DFT results

a CrRuCuIn(110) slab (P4mm, No. 99) (thickness t = 6.8 Å) was studied in GGA-PBEsol (remark: not the ground state; doubtful), where its net moment equals 0.6 μB/atom.
Ti substituting for Ta (Ti(Ta)) (site 2 of 2) in ordered Ta0.8Nb0.2C (C2/m, No. 12) (sublattice concentration 1/12) was studied in WC, where its density of states within about 0.4 eV of the Fermi level equals 0.322 states/eV per atom.
an A-type scandium oxide(10-11) slab (thickness t = 10.3 Å) was studied in r²SCAN, where its surface energy equals 2.1 J/m2.
Within GGA-PBE, AlGaIn2O6 (R3) is found to have a hole mass (harmonic mean over directions) of 1.800 m_e, a shear modulus (Hill average) of 79.89 GPa, a Young's modulus (Hill average) of 205.6 GPa, a highest zone-centre vibration of the computed cell of 629.5 cm⁻¹, an energy of mixing from AlInO3 and GaInO3 in the R3c structure of 4.334 meV/atom and a Poisson's ratio (Hill average) of 0.287.
a MnIrB4(110) slab (Pmm2, No. 25) (thickness t = 9.7 Å) was studied in GGA-PBEsol (remark: doubtful), where its work function equals 5.3 eV.
a molybdenum tetraphosphide(001) slab (C2/c, No. 15) (thickness t = 5.5 Å) was studied in DFT-LDA, where its work function equals 5.4 eV.
Within GGA-PBE, the (10-10) surface of ZrN (P63/mmc) (11.1 Å film) is found to have a surface energy of 2.0 J/m2.
Within PBE+rVV10L, a 2D sheet of NbMoSe4 (Pmma, No. 51) (3 monolayers) is found to have a work function of 5.6 eV.